Calculated properties

bare Si₀.₅Ge₀.₅(100) with buckled dimers (p(2×2)), etch step (*Ge)2(*SiCl)GeCl → the surface without it + GeCl2(g) (GeCl2 leaving, with its neighbour's Cl; once the site has reacted with 1 Cl2), 1.22 nm² surface cell by HSE06-D3(BJ)//r2SCAN+rVV10 (remark: its k-points omit Γ, so the gap may be too wide; one random arrangement of the alloy) => calculated Eg of the thin slab before reaction, surface states included 1.04 eV, slab HOMO energy vs. vacuum before the reaction step -5.86 eV, position of the slab's lowest empty level prior to reaction, with the vacuum level set to zero -4.82 eV
α-cristobalite SiO2(101) with 4.9 single silanols per nm², reaction Ge-O-H* + Sn(NMe2)4 → Ge-O-Sn(NMe2)3* + HNMe2 (next cycle's ligand exchange; following O-H* + GeCl4 → O-GeCl3* + HCl and then O-GeCl3* + H2O → O-GeCl2(OH)* + HCl and then O-GeCl2(OH)* + H2O → O-GeCl(OH)2* + HCl and then O-GeCl(OH)2* + H2O → O-Ge(OH)3* + HCl; the grafted Ge is bonded to one O of the surface), 1.63 nm² cell by HSE06-D3(BJ)//r2SCAN+rVV10 => calculated thin-slab Eg including surface states prior to reaction 7.57 eV, slab HOMO energy vs. vacuum before reaction -9.00 eV, slab ε_LUMO referenced to the vacuum level (before reaction) -1.44 eV, calculated thin-slab band gap including surface states at the transition state 4.51 eV, calculated thin-slab band gap including surface states after the reaction and removal of any gaseous product 4.59 eV, position of the slab's highest filled level on the vacuum scale following the reaction and release of any volatile product -6.01 eV
Si(110):H (1 H per top Si), etch step (*Si)(*SiH)2Si• + HBr(g) → (*Si)(*SiH)2SiBr + H(g) (the dangling bond taking Br from HBr), 1.25 nm² surface cell by HSE06-D3(BJ)//r2SCAN+rVV10 (remark: its k-points omit Γ, so the gap may be too wide) => calculated Eg of the thin slab before reaction, surface states included 1.57 eV, slab HOMO energy vs. vacuum before the reaction step -5.28 eV, position of the slab's lowest empty level prior to reaction, with the vacuum level set to zero -3.71 eV, calculated thin-slab band gap including surface states after the reaction step and removal of any gaseous product 2.51 eV, highest occupied orbital energy ε_HOMO of the slab relative to E_vac (post-step, any volatile product removed) -5.71 eV, E_LUMO of the reacted slab (E_vac = 0, any gas product removed) -3.20 eV
NH₂/NH-terminated β-Si₃N₄(0001) (6.0 and 6.0 nm⁻², respectively), reaction N-H* + InCl3 → N-InCl2* + HCl (first ligand exchange), 1.50 nm² supercell by r2SCAN+rVV10 => calculated thin-slab Eg including surface states prior to reaction 3.70 eV, calculated thin-slab band gap including surface states after the reaction and removal of any gaseous product 3.56 eV